Simulation summary

r2SCAN gives the (001) face of monoclinic Ru$_4$Al$_{13}$ in C2/m (2 Al termination above 4 Al) a work function Φ of 4.22 eV.
HSE06 predicts that a random alloy of Ge0.875Zn0.125Se in Pnma has a theoretical band gap of 1.68 eV.
r2SCAN predicts that a dilute Co solute in omega-Zr in P6/mmm (remark: it replaces Zr) has an impurity solution energy relative to its pure element of 0.70 eV, a solution energy E$_{sol}$ at solute saturation of 1.34 eV, a change in volume on solute incorporation of -9.7 Å³ per solute atom and a μ$_{solute}$ of 1.7 μ_B.
HSE06 gives interstitial H in Bi2In4S9 in P-3c1 a trap level E$_t$ − E$_v$ (+1/-1) of 1.63 eV and a trap depth E$_c$ − E$_t$ (+1/-1) of 0.32 eV.